[Ga(CH5N)(H2O)5]³⁺(aq), octahedral, singlet, ligand bound by 1 amine N; ligand, in any protonation state: methylamine by B3LYP-D4/C-PCM with 12 explicit outer waters => average distance from gallium to the coordinated amino nitrogen 2.052 Å, mean bond length ⟨Ga–Ow⟩ 2.010 Å, number of H-bonds donated to outer-shell waters 11, hydrogen-bond number NHB (donor: outer waters, acceptor: solute) 1